Computed values

1. bare TiN(100) slab, reaction Ru(EtCp)(NC4H4) → C11H12NRu* + H* (by C-H scission, on the surface's metal atoms; Ru(EtCp)(NC4H4) = (ethylcyclopentadienyl)(pyrrolyl)ruthenium) at a full inhibitor layer of bis(dimethylamino)dimethylsilane (bound by SiMe2(NMe2)2 → SiC4H12N* + C2H6N*; 1.1 per nm²), less one molecule per cell,, 1.78 nm² supercell, gas pressure 10 Pa: transition-state theory on r²SCAN+rVV10 (remark: not checked against measurements; its electronic state is in doubt; with estimated vibrations) log₁₀ of the net reaction rate per surface site (s⁻¹) at 150 °C, side reactions ignored -8.5, log₁₀ of the net reaction rate per surface site (s⁻¹) at 250 °C, side reactions ignored -4.4, log₁₀ of the net reaction rate per surface site (s⁻¹) at 350 °C, side reactions ignored -1.6
2. clean copper (111) surface, reaction Ru(dmpd)2 → C14H21Ru* + H* (by C-H scission; Ru(dmpd)2 = bis(2,4-dimethylpentadienyl)ruthenium) at a full inhibitor layer of aniline (bound by aniline → C6H6N* + ½ H2; 5.4 per nm²), less one molecule per cell,, 1.48 nm² supercell, gas pressure 10 Pa: transition-state theory on rev-vdW-DF2//r²SCAN+rVV10 (remark: not checked against measurements; a product has no bond to the surface, and might desorb; with estimated vibrations) log₁₀ of the net reaction rate per surface site (s⁻¹) at 150 °C, side reactions ignored -34.8, log₁₀ of the net reaction rate per surface site (s⁻¹) at 250 °C, side reactions ignored -28.3, log₁₀ of the net reaction rate per surface site (s⁻¹) at 350 °C, side reactions ignored -23.9